compound, symmetry, system, functional, remark, defect formation enthalpy ΔHf [eV]
rock salt InN, Fm-3m, "neutral interstitial Co, 32-atom cell, from the pure elements", HSE06 hybrid DFT, doubtful: it includes the strain energy of another functional's geometry, 4.58
MnFePt2Ni12, P4/mmm, "neutral Ni vacancy (next to 2 Fe, 8 Ni and 2 Pt), 32-atom cell, from the pure elements", DFT (PBEsol), -, 1.66
CuAgLaGe2, I-4m2, "neutral La interstitial, 25-atom cell, from the pure elements", r2SCAN+SOC, doubtful: it includes the strain energy of another functional's geometry, 3.96
Zn8NbZr2Hf, Cm, "neutral vacancy on the Zr sublattice (next to 1 Nb, 12 Zn and 3 Zr), 36-atom cell, from the pure elements", r2SCAN+SOC, doubtful: it includes the strain energy of another functional's geometry, 1.86
SrVZnF6, P312, "neutral Cu interstitial, 27-atom cell, from the pure elements", DFT (PBEsol), -, 2.56
Nb4Ti4Si5Ge3, Pm, "neutral vacancy on the Nb sublattice (next to 2 Ge, 2 Nb, 6 Si and 2 Ti), 32-atom cell, from the pure elements", HSE06 hybrid DFT, doubtful: it includes the strain energy of another functional's geometry, 2.43
AgNi2GaF8, Cmmm, "neutral F vacancy (3-fold site), 24-atom cell, from the pure elements", r2SCAN+rVV10, doubtful: it includes the strain energy of another functional's geometry, 5.48
IrK2RbH6, Fm-3m, "neutral Rb on the K site, 30-atom cell, from the pure elements", DFT (PBEsol), -, 0.03
LaSc3Al8, P3m1, "neutral Al vacancy (next to 6 Al, 2 La and 4 Sc), 36-atom cell, from the pure elements", r2SCAN+D3(BJ)-ATM, -, 2.00
Al2CuNi3, Cmmm, "neutral vacancy on the Ni sublattice (next to 6 Al, 2 Cu and 4 Ni), 36-atom cell, from the pure elements", HSE06 hybrid DFT, doubtful: it includes the strain energy of another functional's geometry, 1.47
Pb2MgSSe2, P3m1, "neutral vacancy on the Mg sublattice, 24-atom cell, from the pure elements", AM05, doubtful: it includes the strain energy of another functional's geometry, 3.35
GaZn2LaGe, P4/nmm, "neutral Ge on the Ga site, 40-atom cell, from the pure elements", optB86b-vdW, doubtful: it includes the strain energy of another functional's geometry, 0.27
Ni3La4Sb8, Fmm2, "neutral vacancy on the Ni sublattice (site 1 of 2), 30-atom cell, from the pure elements", AM05, doubtful: it includes the strain energy of another functional's geometry, 0.67
MoTaSe4, -, "neutral Mo on the Ta site in a sheet, 36-atom cell, from the pure elements", DFT (PBEsol), -, 0.27
Si2CGe, Pm, "neutral vacancy on the Si sublattice (site 8 of 8), 32-atom cell, from the pure elements", r2SCAN meta-GGA, doubtful, 1.62
Ag7Au4Sb, C2/m, "neutral vacancy on the Ag sublattice (site 3 of 4), 36-atom cell, from the pure elements", r2SCAN+D3(BJ)-ATM, -, 0.32
Y8NSe3S3, R-3m, "neutral vacancy on the S sublattice, 30-atom cell, from the pure elements", PET-MAD-S 1.6 (machine-learned potential), -, 4.41
Ga3NiPt4La2, P-4m2, "neutral Ni on the Pt site (site 3 of 3), 30-atom cell, from the pure elements", HSE06 hybrid DFT, doubtful: it includes the strain energy of another functional's geometry, 1.21
Al4CdP4Se, R3m, "neutral Al interstitial, 40-atom cell, from the pure elements", rev-vdW-DF2, doubtful: it includes the strain energy of another functional's geometry, 3.23
In5P2As2Sb, Cm, "neutral interstitial H, 30-atom cell, from the pure elements", DFT-LDA, doubtful: it includes the strain energy of another functional's geometry, 0.88
Ca2Pt4Zn3Ga, P-4m2, "neutral Ca vacancy, 30-atom cell, from the pure elements", MS0, doubtful: it includes the strain energy of another functional's geometry, 3.89
HgCd7S2Se6, P3m1, "neutral vacancy on the Cd sublattice (site 2 of 3), 32-atom cell, from the pure elements", DFT (PBEsol), -, 3.32
Al11RhLa, P-1, "neutral Rh interstitial, 26-atom cell, from the pure elements", WC, doubtful: it includes the strain energy of another functional's geometry, -0.43
In5Ni, I4/mcm, "neutral vacancy on the Ni sublattice, 24-atom cell, In-rich", DFT (PBEsol), -, 0.45
AlCoTi2, I4/mmm, "neutral Al on the Co site, 32-atom cell, from the pure elements", SevenNet-0 (machine-learned potential), -, 1.32
Ag3Al5, P4mm, "neutral Ag vacancy (site 3 of 3), 32-atom cell, Al-rich", DFT-LDA, doubtful: it includes the strain energy of another functional's geometry, 0.87
VTi9Si6, P312, "neutral vacancy on the Ti sublattice (site 1 of 4), 32-atom cell, from the pure elements", DFT (PBEsol), -, 2.98
TaVO4, P2/c, "neutral O interstitial, 24-atom cell, from the pure elements", r2SCAN meta-GGA, -, 1.13
Ga6Sr, P4/mmm, "neutral interstitial H, 28-atom cell, Sr-rich", BEEF-vdW, doubtful: it includes the strain energy of another functional's geometry, 1.67
Y2Pd4ZnSi3, P-4m2, "neutral Si vacancy (5-fold site), 30-atom cell, from the pure elements", HSE06 hybrid DFT, doubtful: it includes the strain energy of another functional's geometry, 1.63
Al4PAsSb2, R3m, "neutral Sb on the Al site (next to 1 As and 3 P), 32-atom cell, from the pure elements", TPSS, doubtful: it includes the strain energy of another functional's geometry, 2.11
BiPd9Nb2, P4/mmm, "neutral vacancy on the Pd sublattice (site 4 of 4), 24-atom cell, from the pure elements", PET-OMat-S (machine-learned potential), -, 1.35